Computed values

crystal; system; theory; remark; mean electrostatic potential at the atomic positions in layer 2 referenced to that in layer 1 (bottom layer counted first) [mV]; mean electrostatic potential at the atomic positions in layer 3 referenced to that in layer 2 (bottom layer counted first) [mV]; mean electrostatic potential at the atomic positions in layer 4 referenced to that in layer 3 (bottom layer counted first) [mV]; mean electrostatic potential at the atomic positions in layer 5 referenced to that in layer 4 (bottom layer counted first) [mV]
5-layer stack of BN in Ab Bc Ca Ab Ba stacking; site order: bottom to top, uppercase = anion; rev-vdW-DF2; not checked against measurements; 163.0; 143.0; 137.9; -24.3
a 5-layer stack of WS2 in AbA BcB CbC BcB AbA stacking; sites lettered from the bottom, anions in capitals; optB86b-vdW; not checked against measurements; -49.8; -0.7; 0.7; 49.8